With GFN1-xTB (tight binding), we obtain for Ge2Si (P-3m1) (+1.5% biaxial strain in the (0001) plane, other dimensions held) a strain energy of 5.536 meV atom⁻¹ and a mean biaxial stress (tension positive) of 2.418 GPa.